amorphous SiO2 film surface with an areal OH density of 4.1/nm², bis(cyclopentadienyl)dimethylhafnium adsorbed on a full inhibitor layer of bis(dimethylamino)dimethylsilane (bound by SiMe2(NMe2)2 + H* → SiC4H12N* + C2H7N; 2.1 per nm²), 1.45 nm² surface unit cell by r²SCAN+rVV10 (remark: one patch of a glass that a learned potential made; the slab has a lower form) → shortest H–O distance between the molecule and the surface (H in the molecule, O in the surface) 2.39 Å, vertical distance of the precursor's Hf above the undisturbed layer's highest heavy atom 1.4 Å, Bader net charge of the adsorbate 0.00 e
β-Si3N4(0001) with 6.0 OH and 6.0 NH per nm², carrying the product of O-H* + MoO2(acac)2 → O-MoO2(acac)* + Hacac, H2 adsorbed, 1.50 nm² surface unit cell by r²SCAN+rVV10 (remark: the slab has a lower form) → shortest H–O distance between the molecule and the surface (H in the molecule, O in the surface) 2.70 Å, Bader net charge of the adsorbate 0.00 e